Calculated properties

We ran GW (G0W0@PBEsol) on RbKSn₂O₃ in R3̄m and found that its calculated VBM–CBM gap is 1.89 eV.

When a sheet of stibnite Sb2S3 in Pnma (1 layer) is calculated with HSE06@PBE, the calculated VBM–CBM gap is 1.98 eV. Experimentally, bulk Sb2S3 (orthorhombic, Pnma) has a band gap of 1.72 eV (298 K, direct).

When a nitrogen-for-oxygen substitution (N(O)) in cinnabar-type mercuric oxide (doped at 1 in 12, biaxially strained by -0.75% in the (0001) plane) is calculated with MACE-MPA-0+D3(BJ) (machine-learned potential), the substitution energy E_sub is 3.66 eV.

When PdNiSi2 in P21/m is calculated with MACE-MPA-0 (machine-learned potential) (remark: without LO-TO splitting), the ω_max(Γ) is 352 cm⁻¹.